Simulation summary

YHfB4 (P6/mmm); r2SCAN; cell volume per atom 10.9 Å^3/atom
LiCuZn2Ga2Si6S6 (C2/m); r²SCAN+rVV10; magnetic moment 0.00 μB per atom
Zr2WRe3 (R-3m), (01-12) surface; r2SCAN; surface formation energy 3.08 J/m²
TaReBe (Cmcm); r2SCAN; shear modulus G 112 GPa; modulus of elasticity 293 GPa
Li3Ag2AuGa4Al2O12 (C2/m), (001) surface; r2SCAN; surface formation energy 1.14 J/m²
Rb4Ir4Pt4Ge3SiAs4 (P4mm); r2SCAN; magnetic moment 0.00 μB per atom
La12Ta3ReO28 (Pm), (001) surface; r2SCAN; surface formation energy 1.15 J/m²
Sr6Mg19Al4 (F-43m); r2SCAN; bulk modulus B 34 GPa
Zr5Ni2 (P63/mmc); r2SCAN; E_form -0.16 eV atom⁻¹
Sr2HfGeO6 (I4/m), (001) surface; band alignment (HSE06, as a correction to r²SCAN) (remark: from the mean of two faces 2.0 eV apart; about 1.9 eV less on a face of like energy); HSE06 CBO vs. GaN 3.77 eV
LaCuSe2 (P21/c); r2SCAN; crystal density 6.40 g cm⁻³; signed distance to the hull of all other phases (positive above) -17 meV per atom; atomization energy per atom 4.76 eV atom⁻¹; vs expt.: density 6.65 g/cm³ (monoclinic, X-ray)
BaCuScSe3 (Cmcm); HSE06; theoretical direct gap Eg^dir 1.78 eV; theoretical band gap with SOC 1.40 eV; crystal density 5.53 g cm⁻³; signed distance to the hull of all other phases (positive above) -44 meV per atom
Mn7Si2B6 (Cmmm), (010) surface; r2SCAN; surface formation energy 2.14 J/m²
Ni7Si (P4/mmm); r2SCAN; bulk modulus B 227 GPa
hcp Xe; rev-vdW-DF2, under hydrostatic pressure; bulk modulus K under hydrostatic loading 3 GPa
CrB2O6 (Pnma); r2SCAN; E_form -2.12 eV atom⁻¹
BaAgP (P63/mmc); r²SCAN+rVV10; crystal density 5.95 g cm⁻³; signed distance to the hull of all other phases (positive above) -62 meV per atom; atomization energy per atom 3.87 eV atom⁻¹
α-Se4N4, (111) surface; r²SCAN+rVV10; surface formation energy 0.20 J/m²
Si2ON2 (Ima2); r2SCAN; crystal density 2.88 g cm⁻³; signed distance to the hull of all other phases (positive above) 8 meV per atom; atomization energy per atom 6.17 eV atom⁻¹; vs expt.: Si2ON2 (orthorhombic, Cmc21): density 2.81 g/cm³ (theoretical density)
BaCu9Al4 (Ima2); r2SCAN; E_form -0.21 eV atom⁻¹
PmCd2F7 (I4/m); r²SCAN+rVV10; cell volume per atom 12.6 Å^3/atom
Li5InAs2Te (I-4m2), neutral Te vacancy, Te-rich; r²SCAN+rVV10; E_f 4.13 eV
Ba3SiO5 (I4/mcm); r2SCAN; E_form -3.16 eV atom⁻¹
CsGe2Nb8Te8 (P422); r²SCAN+rVV10; magnetic moment 0.00 μB per atom
CsInSe2 (C2/c); r²SCAN+rVV10; E_form -1.10 eV atom⁻¹
Al2V4O9 (P321); HSE06; theoretical direct gap Eg^dir 1.56 eV
YScO3 (R3c); r2SCAN; position of the hole polaron level relative to the valence band edge 1.44 eV; self-trapping energy EST of a hole 0.52 eV
Y2NiBi2 (R3m), (01-18) surface; r2SCAN (remark: on the second side of (01−18), next to Ni and Y); E_ads(dissociated H2, adjacent fragments, r2SCAN) -0.91 eV
Hf35TlSn3GeC28Sb10 (P3); r2SCAN; E_form -0.89 eV atom⁻¹
W6MoReSi16 (Pmma); r2SCAN; bulk modulus B 233 GPa
NaCuI2 (P3m1); r2SCAN; bulk modulus B 23 GPa
BiCuO2 (P21/m), (001) surface; r²SCAN+U+rVV10; surface formation energy 0.33 J/m²